Computed values

formula; case; functional; remark; principal ¹⁹F hyperfine value (smallest in size) [MHz]; principal ¹⁹F hyperfine value (middle in size) [MHz]; principal ¹⁹F hyperfine value (largest in size) [MHz]; core-polarization part of the isotropic ¹⁹F hyperfine coupling [MHz]
monoclinic ZrO₂; F_O–Ge_Zr center, charge 0, spin 1/2, on the O site with 3 Zr at a mean 2.09 Å, about C1 symmetry, nucleus: F with 2 Zr at 2.10 to 2.22 Å, part of the defect, 2.48 Å from the atom with the most spin; HSE06; "this charge is never the stable one; in a test radical the isotropic part was over 25% off the all-electron value"; 254; 255; 380; -22.6